DFT results

Zr2Nb2CoIrSi4 (C222) by BLYP (remark: doubtful: it includes the strain energy of another functional's geometry) -> formation energy -0.34 eV atom⁻¹
calcium gold boride (CaAu3B) (P4mm) by PBEsol -> average volume per atom 17.3 Å^3/atom
ScCuAg2 intermetallic (P4mm) by PBEsol -> lowest optical-branch frequency at the BZ center (negative for an imaginary mode) 125.6 1/cm
VPd2Au intermetallic (P4/mmm) by LDA -> elastic Debye temperature θD 316.9 K